formula  case  theory  remark  result
SiO2 on Si(001) under 1.5% biaxial compression  Si atom (bonded to 3 Si at 2.31 to 2.37 Å; 0.0 Å from the defect's centre; 0.7 Å into the Si from the interface) at a Si dangling bond (backed by three Si, a centre of the Pb family) (charge -1; 0.7 Å into the Si from the interface) in a stack  HSE06 ΔSCF  atoms' shifts narrowly missed their lab check; one small model of the interface; the frozen core made Si's shifts 12% too large in test molecules  core-level Si 2p binding-energy shift (relative to the same atom without the defect) -1.52 eV
diamond cubic Si  (Bi_Si + S_Si) complex, charge +1, atom: Si with 1 S at 2.30 Å and 3 Si at 2.34 to 2.37 Å, 2.3 Å from the defect  HSE06 ΔSCF on r2SCAN geometries  such values missed their lab check; one k-point can split like atoms by about 0.3 eV; the frozen core may make Si's shifts 10 to 20% too large  core-level Si 2p binding-energy shift (relative to the perfect crystal) 1.22 eV